GaSnO2 [R-3m], (01-18) surface by r2SCAN meta-GGA => surface energy 0.43 J/m²
FePdGa<sub>3</sub> intermetallic [P3m1, #156] by r2SCAN meta-GGA => magnetic moment 0.00 μB per atom
Co<sub>5</sub>Pd<sub>3</sub> intermetallic [P4/mmm, #123] by r2SCAN meta-GGA => density 10.18 g/cm³, energy above competing phases 13 meV/atom, cohesive energy 4.49 eV/atom, states at Fermi level 0.78 per eV per atom
tantalum nitride (Ta<sub>3</sub>N<sub>4</sub>) [I4/mmm, #139] by r2SCAN meta-GGA => formation energy -1.23 eV per atom
cubic Fr2AgInCl6 [Fm-3m, #225] by HSEsol => calculated band gap 2.35 eV
iron hafnium oxide (Fe<sub>2</sub>HfO<sub>5</sub>) [P-1, #2] by r²SCAN+U => calculated band gap 2.38 eV
CrP<sub>2</sub>N<sub>5</sub> [Pbam, #55] by r²SCAN+rVV10 => density 3.78 g/cm³, energy above competing phases 160 meV/atom, cohesive energy 4.74 eV/atom, states at Fermi level 0.26 per eV per atom
chromium molybdenum fluoride (CrMoF<sub>7</sub>) [P-1, #2] by r²SCAN+U+rVV10 => calculated least direct gap 1.94 eV
Ac2Cu2O5 [Pbam] by r²SCAN+U => magnetic moment 0.00 μB per atom
KAg<sub>5</sub>Te<sub>2</sub>Se [P4<sub>2</sub>/mnm, #136] by r²SCAN+rVV10 => bulk modulus 38 GPa
FeIr intermetallic [Pm-3m, #221] by r2SCAN meta-GGA => shear modulus 98 GPa, Young's modulus 261 GPa
iron scandium oxide (Fe<sub>3</sub>ScO<sub>6</sub>) [Ia-3, #206] by r²SCAN+U => volume 10.8 Å³ per atom
LiBe2BO4 [Pmn21] by HSE06 hybrid DFT => calculated least direct gap 9.86 eV
Cs4Al4Si19 [R3c] by LAK => magnetic moment 0.00 μB per atom
indium molybdenum oxide (In<sub>2</sub>MoO<sub>5</sub>) [Pnma, #62] by r²SCAN+U => magnetic moment 0.00 μB per atom
tin tantalum oxide (SnTaO<sub>3</sub>) [C2, #5] by r2SCAN meta-GGA => magnetic moment 0.00 μB per atom